Relaxed structures from a DFT study of Cu(P(CH3)3)Cp adsorbed on Cu(111)

They can include metastable forms and reference structures, such as a clean host or a free molecule. Learned potentials proposed many of the starting structures, and made any amorphous part.

A slab (C8Cu101H14P), relaxed in rev-vdW-DF2 with the first 50 atoms held:
124
Lattice="12.7551 0 0 -6.3776 11.0463 0 0 0 25" pbc="T T F"
Cu 1.275 0.736 6
Cu 3.826 0.736 6
Cu 6.378 0.736 6
Cu 8.929 0.736 6
Cu 11.48 0.736 6
Cu 0 2.946 6
Cu 2.551 2.946 6
Cu 5.102 2.946 6
Cu 7.653 2.946 6
Cu 10.204 2.946 6
Cu -1.276 5.155 6
Cu 1.275 5.155 6
Cu 3.826 5.155 6
Cu 6.378 5.155 6
Cu 8.929 5.155 6
Cu -2.551 7.364 6
Cu 0 7.364 6
Cu 2.551 7.364 6
Cu 5.102 7.364 6
Cu 7.653 7.364 6
Cu -3.827 9.573 6
Cu -1.276 9.573 6
Cu 1.275 9.573 6
Cu 3.826 9.573 6
Cu 6.378 9.573 6
Cu 0 0 8.083
Cu 2.551 0 8.083
Cu 5.102 0 8.083
Cu 7.653 0 8.083
Cu 10.204 0 8.083
Cu -1.276 2.209 8.083
Cu 1.276 2.209 8.083
Cu 3.826 2.209 8.083
Cu 6.378 2.209 8.083
Cu 8.929 2.209 8.083
Cu -2.551 4.418 8.083
Cu 0 4.418 8.083
Cu 2.551 4.418 8.083
Cu 5.102 4.418 8.083
Cu 7.653 4.418 8.083
Cu -3.827 6.628 8.083
Cu -1.276 6.628 8.083
Cu 1.275 6.628 8.083
Cu 3.826 6.628 8.083
Cu 6.378 6.628 8.083
Cu -5.102 8.837 8.083
Cu -2.551 8.837 8.083
Cu 0 8.837 8.083
Cu 2.551 8.837 8.083
Cu 5.102 8.837 8.083
Cu 2.545 1.472 10.148
Cu 5.101 1.475 10.144
Cu 7.649 1.476 10.146
Cu 1.272 3.682 10.146
Cu 3.825 3.677 10.137
Cu 6.372 3.684 10.146
Cu -0.004 5.893 10.149
Cu -3.835 8.102 10.142
Cu -1.284 8.102 10.148
Cu -5.102 10.316 10.123
Cu -2.557 10.311 10.144
Cu -0.003 10.318 10.134
Cu -0.002 1.472 10.151
Cu 10.2 1.479 10.151
Cu -1.277 3.687 10.154
Cu 8.925 3.686 10.153
Cu -2.555 5.895 10.156
Cu 2.551 5.902 10.152
Cu 5.097 5.911 10.178
Cu 7.65 5.897 10.155
Cu 1.283 8.102 10.154
Cu 3.845 8.111 10.208
Cu 6.352 8.088 10.175
Cu 2.564 10.301 10.177
Cu 5.079 10.309 10.165
Cu 6.374 9.613 12.147
Cu 1.271 0.74 12.22
Cu 3.828 0.748 12.2
Cu 6.368 0.746 12.216
Cu 8.913 0.763 12.207
Cu 11.473 0.769 12.208
Cu 2.539 2.939 12.213
Cu 5.095 2.941 12.214
Cu 7.648 2.949 12.218
Cu -0.004 2.952 12.219
Cu 10.197 2.961 12.221
Cu 3.807 5.111 12.179
Cu 6.387 5.131 12.206
Cu -1.284 5.163 12.221
Cu 1.259 5.15 12.209
Cu 8.924 5.162 12.222
Cu -2.565 7.371 12.224
Cu -0.019 7.368 12.213
Cu 2.531 7.362 12.208
Cu 7.65 7.366 12.23
Cu -3.81 9.593 12.203
Cu -1.278 9.583 12.195
Cu 1.238 9.593 12.188
Cu 3.821 9.61 12.334
Cu 5.108 7.317 12.37
Cu -5.148 8.994 14.137
H 2.663 7.543 14.288
C 3.67 7.978 14.364
C 4.842 7.223 14.674
C 3.931 9.357 14.674
H 3.179 10.144 14.733
H 4.88 6.138 14.759
H -1.565 9.582 14.818
H 3.165 0.918 14.887
C 5.792 8.125 15.249
C 5.226 9.425 15.246
H -2.005 8.124 15.735
C -2.05 9.223 15.74
H 5.674 10.331 15.655
C 2.726 0.551 15.829
H 6.659 7.786 15.821
P -3.793 9.775 15.753
H 1.729 1.002 15.931
H -1.509 9.615 16.615
H 3.361 0.86 16.674
C -4.322 9.348 17.463
H -4.304 8.256 17.593
H -5.349 9.698 17.637
H -3.653 9.806 18.206
